Calculations on Ti2S2TeSe (P3m1) with r²SCAN yield a N(E) within ~0.4 eV of E_F of 0.311 states/eV per atom.
Calculations on NiFeB (Cm) with GGA-PBEsol yield a N(E) within ~0.4 eV of E_F of 0.788 states/eV per atom, a spin polarisation in the vicinity of the Fermi level of -32.19 % and a maximum site-projected spin moment of 2.032 μB.
Calculations on Sn3GaHf5 (P6_3/mcm) (uniaxial [1-100] strain of -0.5%) with r²SCAN yield a N(E) within ~0.4 eV of E_F of 0.507 states/eV per atom.
With GGA-PBEsol, we obtain for Co3RuSi8 (R-3m) (under 2 GPa) a N(E) within ~0.4 eV of E_F of 0.346 states/eV per atom.